F occupying the oxygen site in underdense a-InGaZnO4 (ρ = 5.53 g cm⁻³) (at an O site originally bonded to Ga at 1.81 Å, Zn at 1.92 Å, In at 2.13 Å) was studied in HSE06 (relaxed in HSE06) (remark: a learned potential made the glass; not checked against measurements; one site in one model), where its reaction energy for filling the oxygen vacancy with ½F2 (charge state 0 → +1, Fermi level at the CBM, negative if favorable) equals -3.73 eV and its reaction energy for filling the oxygen vacancy with ½F2 (charge state +2 → +1, Fermi level at the CBM, negative if favorable) equals -4.96 eV.
Cl occupying the oxygen site in amorphous 3:2:1 In-Ga-Zn oxide (at an O site originally bonded to Ga at 1.82 Å, Zn at 1.88 Å, In at 2.14 Å) was studied in HSE (remark: a learned potential made the glass; not checked against measurements; one site in one model), where its reaction energy for filling the oxygen vacancy with ½Cl2 (charge state 0 → +1, Fermi level at the CBM, negative if favorable) equals -1.47 eV and its reaction energy for filling the oxygen vacancy with ½Cl2 (charge state +2 → +1, Fermi level at the CBM, negative if favorable) equals -1.43 eV.
one F atom replacing one O atom in amorphous In-Zn oxide (In:Zn atomic ratio 2:1) (at an O site originally bonded to In at 2.10 Å, In at 2.18 Å, In at 2.26 Å, In at 2.26 Å) was studied in HSE (remark: a learned potential made the glass; not checked against measurements; one site in one model), where its reaction energy for filling the oxygen vacancy with ½F2 (charge state 0 → +1, Fermi level at the CBM, negative if favorable) equals -4.86 eV and its reaction energy for filling the oxygen vacancy with ½F2 (charge state +2 → +1, Fermi level at the CBM, negative if favorable) equals -4.08 eV.
Within r²SCAN, one N atom replacing one O atom in amorphous In-Ga oxide (In:Ga atomic ratio 1:2) (at an O site originally bonded to Ga at 1.89 Å, Ga at 2.10 Å, In at 2.21 Å, In at 2.24 Å) (remark: a learned potential made the glass; not checked against measurements, and a related check on crystals missed; one site in one model) is found to have a reaction energy for filling the oxygen vacancy with ½N2 (charge state 0 → -1, Fermi level at the CBM, negative if favorable) of -0.20 eV and a reaction energy for filling the oxygen vacancy with ½N2 (charge state +2 → -1, Fermi level at the CBM, negative if favorable) of 0.64 eV.